| formula | symmetry | method | result |
|---|---|---|---|
| monoclinic MnGa<sub>4</sub>O<sub>8</sub> | No. 12 | harmonic phonons in HSE06 (as a correction to r²SCAN's, with PBEsol+U's Born charges) | mean phonon frequency by HSE06 408 cm⁻¹; zero-point energy by HSE06 75.8 meV per atom; lowest phonon among the waves that double the cell (negative if imaginary) by HSE06 64 cm⁻¹; top of the phonon spectrum by HSE06 826 cm⁻¹; root-mean-square displacement of Ga along one axis at 0 K by HSE06 0.0356 Å; mean force constant of Ga by HSE06 330.2 N/m |
| Sr6PbO8 | Fm-3m | harmonic phonons in HSE06 (as a correction to r²SCAN's) | mean phonon frequency by HSE06 241 cm⁻¹; zero-point energy by HSE06 44.8 meV per atom; lowest frequency by HSE06 among the waves that double the primitive cell (negative if imaginary) 63 cm⁻¹; top of the phonon spectrum by HSE06 483 cm⁻¹ |
| orthorhombic MgIn<sub>2</sub>O<sub>4</sub> (magnesium indium oxide) | No. 74 | harmonic phonons in HSE06 (as a correction to r²SCAN's) | mean phonon frequency by HSE06 345 cm⁻¹; zero-point energy by HSE06 64.2 meV per atom; lowest phonon among the waves that double the cell (negative if imaginary) by HSE06 73 cm⁻¹; top of the phonon spectrum by HSE06 679 cm⁻¹; root-mean-square displacement of O along one axis at 0 K by HSE06 0.0533 Å; mean force constant of O by HSE06 198 N/m |
| Li5YS4 | Immm | harmonic phonons in HSE06 (as a correction to r²SCAN's) | mean phonon frequency by HSE06 256 cm⁻¹; zero-point energy by HSE06 47.6 meV per atom; lowest phonon among the waves that double the cell (negative if imaginary) by HSE06 58 cm⁻¹; top of the phonon spectrum by HSE06 461 cm⁻¹; root-mean-square displacement of Li along one axis at 0 K by HSE06 0.0945 Å; mean force constant of Li by HSE06 41.8 N/m |
| stillwellite-type BaBAsO<sub>5</sub> | - | harmonic phonons in HSE06 (as a correction to r²SCAN's) | mean phonon frequency by HSE06 466 cm⁻¹; zero-point energy by HSE06 86.7 meV per atom; lowest phonon among the waves that double the cell (negative if imaginary) by HSE06 51 cm⁻¹; top of the phonon spectrum by HSE06 1143 cm⁻¹; root-mean-square displacement of Ba along one axis at 0 K by HSE06 0.0384 Å; mean force constant of Ba by HSE06 90.6 N/m |
| inverse spinel magnesium gallate | No. 74 | harmonic phonons in HSE06 (as a correction to r²SCAN's) | mean phonon frequency by HSE06 402 cm⁻¹; zero-point energy by HSE06 74.8 meV per atom; lowest phonon among the waves that double the cell (negative if imaginary) by HSE06 113 cm⁻¹; highest phonon by HSE06 753 cm⁻¹ |